## YRuIr2B (P4/mmm)
DFT-r2SCAN results
atomic volume: 15 A^3/atom